formula; space group; system; functional; remark; result
gas-phase dissociative electron attachment e⁻ + InMeBr2 → InBr2 + CH3⁻; -; -; CCSD(T)//ωB97X-D3(BJ); not checked against measurements; thermochemical threshold energy at 0 K 2.57 eV
α-quartz SiO2; -; arsenic substituting for oxygen, net spin 1 μB at charge +2 and 0 μB at charge +1, in a metastable form at charge +2; HSE06 hybrid DFT; "the spin is unsure; a lower state was found; such barriers missed their lab check, and real ones can be far lower"; "classical capture barrier from the configuration-coordinate curves (hole capture at charge +1) 0.04 eV; Marcus capture barrier (hole capture at charge +1) 0.04 eV"
Si substituting for Al in a stack of amorphous Al2O3 sandwiched between TiN(001) electrodes; -; 3.0 Å from the electrode's outer plane at interface 1, at a site bonded to 4 O, 8.6×10¹³ per cm²; DFT (PBEsol); "one site in one model; includes a wider rearrangement of the stack; not checked against measurements"; formation energy at the electrode's Fermi level (against Si and fcc Al) 2.19 eV
near-interface N dangling bond back-bonded to two Si for Si3N4 on Si(001); -; 0.4 Å into the Si from interface 1, total charge 0, reaction: N• + H2 → N-H + H; r2SCAN+rVV10; "one path at one site in one model; the released atom ends up bonded, not free; not checked against measurements"; reaction energy from separated reactants to separated products 0.75 eV
sinoite (Si2ON2); -; boron substituting for nitrogen; r2SCAN with HSE06 band edges; "a charge may not be stable; the host's gap may be too narrow"; "transition level above valence band (+2/+1) 0.61 eV; transition level below conduction band (+2/+1) 6.00 eV; transition level above valence band (+1/0) 0.66 eV; transition level below conduction band (+1/0) 5.95 eV"
SiH3(NiPr2) on clean AlN(10-10); -; coverage 1.08 per nm², intact; r2SCAN+rVV10; at best metastable, as a reacted form is lower in r2SCAN+rVV10; "deformation energy of the surface 0.30 eV; deformation energy of the adsorbate 0.65 eV; interaction energy of the deformed adsorbate and surface -2.57 eV; nonlocal dispersion term of the adsorption energy -0.66 eV"
isolated Ni atom on defective free-standing ML GaS (one V_S, upper face); -; -; rev-vdW-DF2 on r2SCAN+rVV10 geometries; the same calculation in r2SCAN+rVV10 missed its lab check; "binding energy (at its deepest site, against the free atom, positive if bound) 5.34 eV; energy relative to the free atom (at the transition state for passing through) -2.69 eV"
amorphous indium gallium zinc oxide with an atomic ratio of In:Ga:Zn = 5:1:3; -; "In atom (bonded to 4 O; to 5 O without the defect; 2.49 Å from the defect) at an O vacancy (charge +2; the missing O was bonded to 4 In; nearest metals In at 2.1 Å, In at 2.4 Å, In at 2.5 Å, In at 2.6 Å and Zn at 3.7 Å)"; HSE06 on r2SCAN geometries; "such values missed their lab check, which had only other elements; a learned potential made the glass"; quadrupole coupling C_Q of ¹¹⁵In 325 MHz
dissociative electron attachment to gas-phase CF3OCHF2 yielding F⁻ and CF3OCHF; -; parent molecule: difluoromethyl trifluoromethyl ether; PBE0-D3(BJ)//ωB97X-D3(BJ); not checked against measurements; thermochemical threshold energy at 0 K 1.91 eV
the gas-phase dissociative ionization e⁻ + SiMe2(iBu) → SiMe2 + iBu⁺ (rearranged) + 2 e⁻; -; -; ωB97M-V//ωB97X-D3(BJ); not checked against measurements; thermochemical threshold energy at 0 K 8.80 eV
rock salt GaN with B on 4.17% of the cation sites; -; stress-free, one quasi-random Ga46B2N48 cell; DFT-LDA; the same calculation in r2SCAN+rVV10 missed its lab check; energy relative to the wurtzite phase 874.3 meV per formula unit
beta-Si3N4; -; rhenium substituting for silicon, net spin 1 μB at charge +2 and 2 μB at charge +1; r2SCAN meta-GGA; such values missed their lab check; emission width at 0 K (electron capture at charge +2) 0.49 eV
Ti-doped m-ZrO2 (P21/c), 6.25 cat% Ti; -; clamped to the polar phase's (111) plane at +2% biaxial strain, in its own lowest orientation, one quasi-random Zr30Ti2O64 cell; HSE06 on r2SCAN+rVV10 geometries; not checked against measurements; energy relative to the polar Pca21 film -7.5 meV per formula unit
surface obtained by adding 4.6 Cl atoms per nm² to bare Cu(111); -; recoil ejection of CuCl from the surface, kick along the outward normal to the group CuCl as a whole with ligands that it shared with its neighbours, which has 9 Cu-Cu and 2 Cl-Cu bonds to the surface and whose Cu lies 1.82 Å below the highest atom, 0.66 nm² cell at 0 K, one trajectory after a recoil of 5.135 eV; r2SCAN molecular dynamics; -; magnetic moment within the CuCl's atomic spheres (at 182.85 fs) 0.00 μB
a-InGaZnO4; -; "O atom (neighbours Zn at 1.86 Å (which has 3 O), Ga at 1.87 Å (4 O), Ga at 1.91 Å (4 O); 2.46 Å from the defect) at an O vacancy (charge 0; the missing O was bonded to 2 Ga and 2 Zn; nearest metals Ga at 1.4 Å, Zn at 1.6 Å, Zn at 2.3 Å, Ga at 2.4 Å and Zn at 3.5 Å), 1 eV broadening, energy scale calibrated to ZnO's measured peak"; r2SCAN with a full core hole; "such values missed their lab check; a learned potential made the glass"; "onset of the O K-edge absorption (where the cross-section reaches 0.25 Mb) 532.69 eV; centroid of the O K-edge absorption (over 528 to 548 eV) 538.82 eV; peak energy of the O K-edge absorption (1st of 4 peaks) 534.0 eV; peak energy of the O K-edge absorption (2nd of 4 peaks) 535.7 eV; peak energy of the O K-edge absorption (3rd of 4 peaks) 539.7 eV; peak energy of the O K-edge absorption (4th of 4 peaks) 544.1 eV"
gaseous Co(OMe)2; -; name: dimethoxocobalt; r2SCAN-D4//ωB97X-D3(BJ); not checked against measurements; "vertical ionization energy 8.17 eV; adiabatic ionization energy 7.97 eV; vertical electron affinity 0.88 eV; adiabatic electron affinity 1.20 eV"
clean Ru(0001) surface; -; "reaction C3H8ClSi* + H2 → SiMe3Cl + H* at a full inhibitor layer of chlorotrimethylsilane (bound by SiMe3Cl → SiC3H8Cl* + ½ H2; 1.9 per nm²), 1.57 nm² cell"; RPBE//r2SCAN+rVV10; "r2SCAN+rVV10 missed its lab check on layers' densities and losses; some of the layer's molecules broke further as it was packed; the reference surface relaxed to a lower form; the surface rearranged as it relaxed"; "reaction energy (from the separated reactants to the separated products) -1.67 eV; reaction energy (from the separated reactants to the separated products, with the surface annealed) -1.99 eV"
Pca2_1 HfO2 (001) slab in vacuum (6 cation layers); -; polar axis c, with 1 × (OH⁻ added on the positive face and H⁺ added on the negative face) per 26 Å² cell; one-shot HSE06 on r2SCAN+rVV10 orbitals and geometries; "not checked against measurements; sensitive to the arrangement of H; the k-mesh can miss a band edge"; "electron affinity (from the bulk band edge, polarization's positive face) 1.41 eV; electron affinity (from the bulk band edge, polarization's negative face) 1.31 eV"
TiN; Fm-3m, cubic; hydrogen hopping between interstitial positions, at the highest saddle for diffusion in three dimensions, H next to 1 N; r2SCAN meta-GGA; -; "shortest H-N distance 1.36 Å; distance of H from the nearest ideal N site 1.24 Å; length of H's hop 0.84 Å"
addition channel of the gas-phase MoO2F2 + H2 reaction leading to Mo(OH)2F2; -; -; ωB97X-D3(BJ); -; "H-H distance (broken bond, in the product) 4.16 Å; H-H Mayer bond order (broken bond, in the product) 0.00; H-O distance (new bond in the product) 0.97 Å; H-O Mayer bond order (new bond in the product) 0.94; Hirshfeld charge on the Mo in the product 0.93 e"
bare NiSi(010), in the setting Pnma, whose b is the shortest axis; -; "F atom (in BF2; bonded to B; one of 2 alike) of reacted BF3 (split into BF2 (on Si) and F (on Si)), coverage 0.89 per nm²"; PBEsol ΔSCF on r2SCAN+rVV10 geometries; "its lab check passed, but had no case like this; the thin slab distorts; the surface is metastable, as it has a lower form; other products may be lower"; core-level F 1s binding energy (from the Fermi level, calibrated to one measured line) 686.35 eV
O vacancy near the interface of nitrided SiO2 on Si(001); -; 1.1 Å into the Si from interface 1, total charge 0, reaction: Si-Si + H2 → Si-H + H-Si; r2SCAN meta-GGA; "one path at one site in one model; not checked against measurements"; "energy of the initial state relative to the neutral site alone and H2 in the gas 0.55 eV; energy of the transition state relative to the neutral site alone and H2 in the gas 2.36 eV; energy of the final state relative to the neutral site alone and H2 in the gas 0.75 eV"
splitting of surface-bound MoCl5 into adsorbed MoCl4 and one chlorine adatom on the silicon-terminated (110) face of Mo3Si precovered with 5.2 iodine atoms per square nanometer; -; 1.35 nm² cell; optB88-vdW//rev-vdW-DF2; "the same calculation in rev-vdW-DF2 missed its lab check on clean surfaces' barriers; an adsorbed state may be short-lived"; activation barrier from the adsorbed reactant 0.38 eV
amorphous indium gallium zinc oxide with an atomic ratio of In:Ga:Zn = 4:1:1; -; "O atom (bonded to 4 In; 2.75 Å from the defect) at an O vacancy holding one H (charge +1; as H on metal; the missing O was bonded to 3 In and 1 Zn; nearest metals Zn at 1.9 Å, In at 2.1 Å, In at 2.2 Å, In at 2.4 Å and In at 3.6 Å)"; LAK on r2SCAN geometries; "such values missed their lab check; a learned potential made the glass"; quadrupole coupling C_Q of ¹⁷O 1.63 MHz